Computed values

DFT-r2SCAN run on trigonal K3YSb2O6 in P-3m1, #164 finished: electron effective mass = 0.82 electron masses
DFT-r2SCAN run on orthorhombic AgCrZrSe4 in Imma, #74 finished: electron effective mass = 0.44 electron masses
DFT-r2SCAN run on tetragonal AgPbF4 in I4/mcm, #140 finished: electron effective mass = 2.90 electron masses
DFT-r2SCAN run on hexagonal La3BeCrS7 in P6_3, #173 finished: electron effective mass = 4.80 electron masses
r²SCAN+rVV10 run on orthorhombic Ag3VSe2S2 in Cmm2, #35 finished: electron effective mass = 5.50 electron masses
r²SCAN+U run on Y2NiAlO6 in P21/c finished: electron effective mass = 5.30 electron masses
r²SCAN+rVV10 run on monoclinic Ba2Hf3Se8 in C2/m, #12 finished: electron effective mass = 0.82 electron masses
r²SCAN+rVV10 run on GaGeS3 in C2/m finished: electron effective mass = 0.43 electron masses
r²SCAN+U run on monoclinic Na2ZnMn2O6 in C2/m, #12 finished: electron effective mass = 2.50 electron masses
r²SCAN+rVV10 run on triclinic C12H12BIN2O3 in P-1, #2 finished: electron effective mass = 3.60 electron masses
r²SCAN+U run on MnOF in P41212 finished: electron effective mass = 1.40 electron masses
r²SCAN+rVV10 run on monoclinic Cu2PuBr8 in C2/m, #12 finished: electron effective mass = 7.90 electron masses
DFT-r2SCAN run on monoclinic AgHg(CO3)2 in C2/c, #15 finished: electron effective mass = 5.60 electron masses
DFT-r2SCAN run on monoclinic BiInGa2S6 in C2/c, #15 finished: electron effective mass = 0.80 electron masses
r²SCAN+U run on columbite-(Fe) (FeNb2O6) finished: electron effective mass = 6.10 electron masses
DFT-r2SCAN run on trigonal KGd(SeO4)2 in P-3m1, #164 finished: electron effective mass = 0.71 electron masses